Calculated properties

## Nb<sub>6</sub>CuAsP (space group P-6)
PBEsol results
remark: doubtful: the cell and its end members may not have kept one structure
ΔH<sub>mix</sub> relative to Nb<sub>6</sub>CuP<sub>2</sub> (P-62m) and Nb<sub>6</sub>CuAs<sub>2</sub> (P-62m): -23.55 meV per atom